a shorted capacitor of polar (Pca21) Hf0.5Zr0.5O2 (001) between N-ended VN(111) electrodes, 8 cation planes thick, ordered alloy, rock-salt VN strained to fit the film, abrupt single-domain model, polarization counted from cubic fluorite / RPBE on r²SCAN+rVV10 geometries (remark: the same calculation in HSE06 missed its lab check; an electrode reconstructed; sensitive to spin) / electron barrier (interface that the polarization points away from): 1.76 eV / electron barrier (interface that the polarization points toward): 2.72 eV / hole barrier (interface that the polarization points away from): 2.46 eV / hole barrier (interface that the polarization points toward): 1.50 eV
conversion of adsorbed N2H4 to 2 NH2 adsorbates on acac/Ru(0001) at a surface ligand density of 2.5 nm⁻², 1.59 nm² cell, acac: acetylacetonate / RPBE//rev-vdW-DF2 (remark: any barrier to entering the layer is left out) / energy of the transition state relative to the gas-phase reactant: -0.40 eV
junction of two (111)-oriented face-centered cubic rhodium crystals separated by 4 atomic planes of (110)-oriented body-centered cubic tungsten, lowest layer named first, shared in-plane supercell holding 6:5:6 surface cells, peak strain 2.6%, angle between close-packed rows across the lower interface 19°, across the upper 19°, metal on the two sides in twinned orientations / r2SCAN meta-GGA (remark: an idealized interface) / interlayer spacing (between the W and the upper Rh): 2.24 Å / shortest W-Rh distance (between the W and the upper Rh): 2.44 Å
regular Si-O bond near the interface of SiO2 on Si0.5Ge0.5(001) strained to Si, 0.6 Å into the Si0.5Ge0.5 from interface 1, total charge 0, reaction: Si-O + H2 → Si-H + H-O / r2SCAN meta-GGA (remark: one path at one site in one model; not checked against measurements) / reverse barrier: 0.67 eV
an O vacancy in amorphous Ga-Zn oxide (Ga:Zn = 1:2), mean over samples / DD-PBE0 + transition-state theory with r²SCAN prefactors (remark: a learned potential made the glass; not checked against measurements) / log10 of the defect's diffusivity in cm²/s (charge +2, at 100 °C): -21.9 / log10 of the defect's diffusivity in cm²/s (charge +2, at 200 °C): -17.4 / log10 of the defect's diffusivity in cm²/s (charge +2, at 300 °C): -14.6 / log10 of the defect's diffusivity in cm²/s (charge +2, at 400 °C): -12.6
the gas-phase dissociation NHtBu → NtBu + H, parent molecule: tert-butylaminyl radical / B2GP-PLYP-D3(BJ)//ωB97X-D3(BJ) (remark: not checked against measurements) / bond dissociation energy at 0 K: 3.57 eV
HfZrO4 (Pc), interstitial N, polar orthorhombic phase, Hf and Zr in alternate (001) planes, charge -2, spin 1/2, about C1 symmetry, nucleus: Zr with 1 N at 2.11 Å and 7 O at 2.14 to 2.61 Å, 2.11 Å from the atom with the most spin / PBEsol on HSE06 geometries (remark: this charge is never the stable one; the isotropic part lacks core polarization) / axial ⁹¹Zr hyperfine coupling b (A∥ = a + 2b): -1.46 MHz
germanium, Si(Ge), charge q = 0, n_def = 1×10²⁰ cm⁻³ / HSE06 (partly with r²SCAN force constants) + T-matrix and Boltzmann transport (remark: the same calculation in r2SCAN missed its lab check) / lattice thermal conductivity at 300 K (with only the defect's mass change): 60.1 W/(m K) / lattice thermal conductivity at 300 K (with only the defect's force-constant change): 65.7 W/(m K)
the gas-phase dissociative ionization e⁻ + RhH(CO) → RhH⁺ + CO + 2 e⁻ / ωB97M-V//ωB97X-D3(BJ) (remark: not checked against measurements; unsure, as CCSD(T) disagrees) / thermochemical threshold energy at 0 K: 10.06 eV
SrAu5 (P6/mmm, hexagonal), (10-11) surface orientation, [-12-10] transport direction, no grain boundaries, purely diffuse surface scattering / r²SCAN + a Boltzmann size-effect model (remark: not checked against measurements; its bulk resistivity comes from a calculation that missed its lab check) / thin-film resistivity at 295 K (5 nm thick): 41.7 μΩ cm / thin-film resistivity at 295 K (10 nm thick): 32.4 μΩ cm / thin-film resistivity at 295 K (20 nm thick): 27.4 μΩ cm
h-BN-like AlN with 8.33% Lu substitution on the cation sublattice, layers constrained to be planar, εxx = εyy = -2% referred to the wurtzite phase's (0001) plane, one SQS realization, Al44Lu4N48 / DFT (PBEsol) (remark: not checked against measurements) / energy relative to the wurtzite film: 525.4 meV per formula unit
a-InGaZnO (In:Ga:Zn = 1:2:1), O atom (bonded to 1 Ga and 3 Zn; 3.54 Å from the defect) at an O vacancy holding one H (charge -1; as H on metal; the missing O was bonded to 1 In, 1 Ga and 1 Zn; nearest metals Ga at 1.7 Å, In at 2.1 Å, Zn at 2.5 Å, Ga at 2.9 Å and Ga at 3.1 Å) / r2SCAN meta-GGA (remark: such values missed their lab check; a learned potential made the glass; it may ionize in a larger cell; metals trap two of the electrons, and in HSE06 such forms are almost never as stable as charge +1) / quadrupole coupling C_Q of ¹⁷O: -3.36 MHz / field-gradient asymmetry η: 0.80
a-InGaZnO (In:Ga:Zn = 2:1:2), In atom (bonded to 5 O and 1 H; to 6 O without the defect; 2.16 Å from the defect) at an O vacancy holding one H (charge +1; as H on metal; the missing O was bonded to 2 In, 1 Ga and 1 Zn; nearest metals Zn at 1.9 Å, In at 2.2 Å, Ga at 2.4 Å, In at 2.6 Å and Zn at 3.1 Å) / r2SCAN meta-GGA (remark: such values missed their lab check, which had only other elements; a learned potential made the glass) / quadrupole coupling C_Q of ¹¹⁵In: 217 MHz / field-gradient asymmetry η: 0.73
[Ru(NO3)(H2O)5]⁺(aq), octahedral, singlet, ligand bound by 1 O; ligand, in any protonation state: nitrate / ωB97M-V/SMD//B3LYP-D4 with 12 explicit outer waters / total intrinsic atomic orbital charge on the outer waters: 0.42 e
the aqueous half-reaction [RuO2F(OH)(H2O)] + H2O + 2 H⁺ + 2 e⁻ ⇌ [RuF(OH)3(H2O)2] / r²SCAN-D4/SMD//B3LYP-D4 with no outer waters (remark: the same calculation in ωB97M-V/SMD missed its lab check; the method's mean absolute error on like measurements is 0.26 V) / standard reduction potential vs SHE: 0.82 V
gas-phase reaction Ga(SiMe3)Cl2 → GaCl2 + SiMe3 / ωB97M(2)//PBE0-D3(BJ) (remark: not checked against measurements) / bond dissociation enthalpy at 298 K: 309.0 kJ/mol